| Crystal | Symmetry | System | Theory | Remark | top zone-centre optical mode [cm-1] |
|---|---|---|---|---|---|
| ordered Zn0.5Hg0.5S0.5Se0.5 | P3m1 | (10-10) plane strained biaxially by -1.5% | MACE-MPA-0+D3(BJ) (machine-learned potential) | without LO-TO splitting | 299 |
| MnRh3Al2 | P4/mmm | - | MACE-MPA-0 (machine-learned potential) | not the ground state; without LO-TO splitting | 338 |
| AuCuCoSn | Ama2 | - | PET-OMat-S (machine-learned potential) | without LO-TO splitting | 202 |
| NbSI2 | C2 | - | PET-OMAD-S+D3(BJ) (machine-learned potential) | doubtful: it relaxed to a cell whose proportions differ from the given one's by over 8%; without LO-TO splitting | 406 |
| C4H5BrN2O | P-1 | 4 GPa | PET-MAD-S 1.6+D3(BJ) (machine-learned potential) | without LO-TO splitting | 3622 |
| K2MgI4 | Cmmm | - | r²SCAN | without LO-TO splitting | 207 |
| Co4CuIn3 | P4/mmm | - | PET-OMat-S (machine-learned potential) | without LO-TO splitting | 230 |
| ZrIrCo4 | F-43m | - | GGA-PBEsol | without LO-TO splitting | 358 |
| Pb3SeTe2 | P-3m1 | - | optPBE-vdW | without LO-TO splitting | 125 |
| ordered HgBe2Se0.5Te2.5 | P3m1 | - | GGA-PBEsol | without LO-TO splitting | 530 |
| ZrAg3S4 | P-43m | - | PET-OMat-S (machine-learned potential) | without LO-TO splitting | 368 |
| PbCdTe2 | C2/m | - | SevenNet-0 (machine-learned potential) | without LO-TO splitting | 112 |